Simulation summary

Compound & Space group & System & Theory & Remark & Result \\
\hline
amorphous indium gallium oxide (2:1 In:Ga) with one O replaced by N & - & O site, originally CN = 4 with r(Ga–O) = 1.92, 1.93 Å and r(In–O) = 2.12, 2.17 Å & HSE06 & a learned potential made the glass; not checked against measurements, and a related check on crystals missed; one site in one model & (+1/−1) level relative to the valence band maximum 1.58 eV \\
gas-phase dissociative electron attachment e⁻ + ZrCl3(NHMe) → ZrCl2(NHMe) + Cl⁻ & - & - & PBE0-D3(BJ)//ωB97X-D3(BJ) & not checked against measurements & Eth (thermochemical, 0 K) 1.43 eV \\
CH₂C* dissociation into CH₂* and C* on the Si-terminated NbSi₂(101̄2) surface & - & - & rev-vdW-DF2 & - & d(C–C) at the saddle point for the bond being cleaved 2.27 Å; magnitude of the imaginary vibrational wavenumber at the saddle point, slab kept rigid 115 cm^-1; Q_ads^TS (Bader, net) -2.36 e; ZPE correction to Ea,fwd -0.07 eV \\
I in place of one Si atom 4.4 Å below the Si-terminated C54-TiSi2(111) surface & - & axes a < b < c & RPBE on rescaled rev-vdW-DF2 geometries & the same calculation in rev-vdW-DF2 missed its lab check on pure metals; the clean surface is partly reconstructed & E_sub (I from HI(g) − ½H₂(g), Si to Si(s)) 3.21 eV \\
amorphous ZrO2 on amorphous Al2O3 & - & O atom (bonded to 4 Al at 1.79 to 2.06 Å; 4.5 Å from the defect's centre; 4.1 Å into the amorphous Al2O3 from the interface) at an O vacancy (charge 0; 3.1 Å into the amorphous Al2O3 from the interface) in a stack & HSE06 ΔSCF & atoms' shifts narrowly missed their lab check; one small model of the interface; includes a wider rearrangement of the stack & O 1s chemical shift relative to the same atom in the absence of the defect 0.91 eV \\
Ta at the Mo(110)/α-quartz SiO₂(0001) coincidence interface with O-terminated SiO₂ & - & substituting on the most open Mo site, one solute atom per 1.19 nm², matched at 17:6 surface cells, rotated by 4.7°, SiO₂ strained by -0.9% and -4.3% & r2SCAN & not checked against measurements; an idealized interface, with no sites tried inside the SiO2; the partner has distorted & segregation energy relative to a substitutional site in bulk Mo (negative = favorable segregation) 0.00 eV \\
AlCl₃ + HCOOH → Al(HCOO)Cl₂ + HCl (gas-phase protonolysis) & - & - & r2SCAN-D4//ωB97X-D3(BJ) & - & ΔH_rxn at 298 K -55.6 kJ/mol \\
bare Mo(110) & - & reaction GaCl3 → GaCl2* + Cl* at a full inhibitor layer of butanethiol (bound by BuSH → C4H9S* + ½ H2; 5.9 per nm²), less one molecule per cell,, 1.54 nm² cell & rev-vdW-DF2//r2SCAN+rVV10 & not checked against measurements; the inhibitors move aside, over an unknown barrier; the top may be a constrained point on the way into the layer & transition-state level, with the zero of energy at the separated reactants -0.69 eV \\
beta-silicon nitride & P6₃/m & interstitial oxygen, charge -1, spin 1/2, about Cs symmetry, nucleus: Si with 4 N at 1.72 to 1.74 Å, 2.82 Å from the atom with the most spin, mean of 2 alike & HSE06 & this charge is never the stable one & spin density integrated over the atom's Voronoi cell -0.001 electrons; PAW-sphere p spin population of the atom -0.001 electrons \\
gaseous MoCl3(PMe3) & - & name: trichloro(trimethylphosphine)molybdenum & ωB97M-V//ωB97X-D3(BJ) & not checked against measurements; a ground state's spin is unsure & vertical ionization potential 7.21 eV; adiabatic ionisation potential (AIP) 6.66 eV; electron affinity at the fixed neutral geometry 1.22 eV; EA_adiab 2.25 eV \\
amorphous oxide with a metal composition of In:Ga:Zn = 3:1:2 & - & In atom (bonded to 6 O at 2.12 to 2.28 Å), pristine structure from quench run 5 & r2SCAN with semicore states & such values missed their lab check, which had only other elements; a learned potential made the glass & indium-115 quadrupolar coupling C_Q -109 MHz \\
wz-GaN with Zr and compensating vacancies on 6.25% and 2.08% of the cation lattice sites, respectively & - & fully relaxed, single Ga₄₄Zr₃N₄₈ SQS & HSE06 & this method missed its lab check & calculated energy gap (counting any defect levels) 2.22 eV \\
3-atom cobalt cluster supported on monolayer HfS₂ in the 1T phase & - & unreacted adsorbed state & PBEsol & the same calculation in r2SCAN+rVV10 missed its lab check; rests on an intact structure that is metastable against reacting with the surface & energy of the heaped or upright form less the flat-lying form 2.83 eV \\
the reactant complex of the gas-phase protolysis PtCl2(CO)2 + CH3OH → Pt(CH3O)Cl(CO)2 + HCl & - & singlet & PBE0-D3(BJ)//ωB97X-D3(BJ) & not checked against measurements & enthalpy change from the free reactants at 298 K -23.2 kJ/mol \\
reduced-density amorphous InGaZnO₄ (ρ = 4.75 g cm⁻³) & - & Ga atom (bonded to 4 O; 2.47 Å from the defect) at interstitial H (charge +1; as a hydroxyl; nearest metals Ga at 2.5 Å, Ga at 2.7 Å, In at 2.8 Å, Ga at 3.3 Å and Ga at 3.9 Å) & LAK on r2SCAN geometries & such values missed their lab check; a learned potential made the glass; includes a lasting rearrangement of the glass & ⁷¹Ga quadrupolar coupling constant C_Q 19.8 MHz \\
amorphous SiO₂ film surface with an areal OH density of 4.1/nm² & - & isopropoxodimethylaluminium adsorbed on a full inhibitor layer of acetic acid (bound by AcOH + OH* → C2H3O2* + H2O; 3.4 per nm²), supercell area 1.45 nm², p_gas = 10 Pa & transition-state theory on rev-vdW-DF2//r2SCAN+rVV10 & not checked against measurements; one patch of a glass that a learned potential made; the slab has a lower form; with estimated vibrations & log10 of the equilibrium site occupancy (fraction of sites) by the intact molecule at 250 °C, neglecting reactions -4.9 \\
gaseous TaF5(PMe3) & - & name: pentafluoro(trimethylphosphine)tantalum & B2GP-PLYP-D3(BJ)//ωB97X-D3(BJ) & not checked against measurements & vertical ionization potential 10.25 eV; adiabatic ionization energy (cation is a weakly bound complex of fragments) 8.76 eV; EA_adiab 0.49 eV; vertical detachment energy (VDE) of the anion 1.23 eV \\
Co at the (114)[11̄0] Σ9 STGB of bcc W & - & W-site substitution, solute areal density 2.35 nm⁻² & LDA + Landauer transport & the same calculation in r2SCAN missed its lab check on pure metals' clean boundaries; the functionals differ widely on the added resistance; what a magnetic solute adds depends strongly on the functional; the functionals differ on the solute's moment; may not be converged; its magnetic state is unsure & spin-up specific resistance 2.55 fΩ m²; RA of the spin-down channel alone 2.55 fΩ m² \\
the gas-phase reaction Hf(SiH3)(OMe)3 → Hf(OMe)3 + SiH3 & - & - & a collision-limit estimate on PBE0-D3(BJ) & not checked against measurements & maximum possible log10 k∞ at 200 °C, k∞ in s⁻¹ -10.5; maximum possible log10 k∞ at 300 °C, k∞ in s⁻¹ -5.2; maximum possible log10 k∞ at 400 °C, k∞ in s⁻¹ -1.6 \\
amorphous oxide with a metal composition of In:Ga:Zn = 2:2:1 & - & Ga atom (neighbours O at 1.85, 1.88, 1.91 and 2.01 Å; H at 1.63 Å; nearest metal In at 2.98 Å; 1.63 Å from the defect) at interstitial H (charge -1; as H on metal; nearest metals Ga at 1.6 Å, In at 1.9 Å, Ga at 2.7 Å, Zn at 3.1 Å and Ga at 3.2 Å) & r2SCAN ΔSCF & not checked against measurements; a learned potential made the glass; usually not the lowest form at this charge; without the cell's charged background, about 0.2 eV higher per unit of positive charge & core-electron binding energy shift ΔCEBE of Ga 2p from the Ga mean in the defect-free film -0.44 eV \\
NiAl(110) slab with one F atom substituted at the Al site 2.1 Å below its Al/Ni-terminated surface & - & F moves off-site on relaxation & r2SCAN+rVV10 on rescaled rev-vdW-DF2 geometries & the same calculation in rev-vdW-DF2 missed its lab check on pure metals; metastable, as a structure with a displaced host atom lies over 1 eV lower & E_sub (F from HF(g) − ½H₂(g), Al to Al(s)) 3.94 eV; seg. energy (ref. like site at depth 4.2 Å, negative favors this site) 0.19 eV \\
a Si dangling bond (backed by three Si) near the interface of Al-doped HfO2/SiO2 on Si(001) & - & 0.7 Å into the Si from interface 4, the lower (001) face of Si against SiO2 & HISS & one site in one model; shallow levels aren't counted & thermodynamically stable charge state with the Fermi level at the Si valence band maximum 1 e; defect charge state with the Fermi level at the Si conduction band edge -1 e \\
dissociative attachment process e + IrI(CO)₃ → I + Ir(CO)₃⁻ in the gas phase & - & - & CCSD(T)//ωB97X-D3(BJ) & not checked against measurements & Eth (thermochemical, 0 K) 0.41 eV \\
am-Ga₂O₃ & - & O atom (bonded to 3 Ga; 3.81 Å from the defect) at an O vacancy holding one H (charge -1; as H on metal; the missing O was bonded to 4 Ga; nearest metals Ga at 1.9 Å, Ga at 2.1 Å, Ga at 2.2 Å, Ga at 2.3 Å and Ga at 3.2 Å) & r2SCAN & not checked against measurements; a learned potential made the glass; metals trap two of the electrons, and in HSE06 such forms are almost never as stable as charge +1; without the cell's charged background, about 0.2 eV higher per unit of positive charge; with the core hole its sign may differ & initial-state O 1s core-level binding energy shift relative to the O average in the defect-free film 0.53 eV; initial-state O 1s core-level binding energy shift relative to the same atom in the defect-free structure 0.26 eV \\
one Pt atom on free-standing monolayer InSe with one Se vacancy in the upper face & - & at its deepest site & r2SCAN+rVV10 & - & m_Hirshfeld(Pt) 0.00 μ_B; total magnetic moment 0 μ_B \\
surface reaction MoO₂(NH)Br₂(ads) + H(ads) → MoO₂(NH)Br(ads) + HBr(ads) on Mo/N-terminated β-Mo₂N(001) & - & - & r2SCAN+rVV10//rev-vdW-DF2 & this method puts whole depositions too far uphill; the program warned about an electronic state & ΔEr (each adsorbed species calculated separately) 0.84 eV \\
amorphous oxide with a metal composition of In:Ga:Zn = 3:2:1 & - & Ga atom (bonded to 4 O; 2.70 Å from the defect) at interstitial H (charge +1; as a hydroxyl; nearest metals Ga at 2.4 Å, Ga at 2.7 Å, In at 2.8 Å, Ga at 3.1 Å and Ga at 3.4 Å) & HSE06 on r2SCAN geometries & such values missed their lab check; a learned potential made the glass & ⁷¹Ga quadrupolar coupling constant C_Q -15.5 MHz \\
reaction Zn(C2H5)* + H* → Zn* + C2H6* on Ru(0001) precovered with 11.8 O per nm² & - & 1.02 nm² of surface per periodic cell & r2SCAN+rVV10//rev-vdW-DF2 & this method puts whole depositions too far uphill & ΔEr (each adsorbed species calculated separately) 0.40 eV \\
second transition state in the aqueous oxidation of the Ge-S bond of GeH2(OH)-SGeH3 (a cluster model of GeS2) by H2O2 & - & 3 further explicit waters, etchant at 1 mol/L, multistep oxidation; at this point: 2 H transfers & B3LYP-D4/C-PCM & - & Ge–S(leaving group) distance 2.400 Å; magnitude of the imaginary frequency ν‡ 735 cm^-1 \\
short-circuited TaN(111)/GaN(0001)/TaN(111) capacitor with a wurtzite film and N-terminated electrodes & - & 8 cation layers thick, rock-salt TaN strained to match the film, abrupt interfaces, single domain & RPBE on r2SCAN+rVV10 geometries & the same calculation in HSE06 missed its lab check; an electrode reconstructed; in GaN, electron barriers came out too high and hole barriers too low & Schottky barrier for electrons ΦBn (P away from the contact) 0.97 eV; n-type SBH (polarization into the interface) 0.70 eV; p-type Schottky barrier with polarisation pointing away from the interface 1.05 eV; EF − EV at the interface that the polarisation points towards 1.33 eV \\
single gas-phase pair of neutral Mo and Cs atoms & - & lowest unrestricted SCF solution located & scalar-relativistic ωB97M-V & unlike r2SCAN's & net number of unpaired spins at a separation of 1.2 Å 1 \\
amorphous Al₂O₃ film surface with an areal OH density of 7.2/nm² & - & reaction O-H* + Mo(NMe2)4 → O-Mo(NMe2)3* + HNMe2 (Mo(NMe2)4 = tetrakis(dimethylamido)molybdenum), supercell area 1.11 nm², p_gas = 10 Pa & transition-state theory on r2SCAN+rVV10 & this method missed its lab check on sticking probabilities; a lower path may exist; a lower, reacted state exists; a structure isn't fully relaxed; one patch of a glass that a learned potential made; the slab has a lower form & log10(net TOF / s⁻¹) at 150 °C, without competing reactions 4.2; log10(net TOF / s⁻¹) at 250 °C, without competing reactions 4.1; log10(net TOF / s⁻¹) at 350 °C, without competing reactions 3.8; log10(net TOF / s⁻¹) at 450 °C, without competing reactions 2.9 \\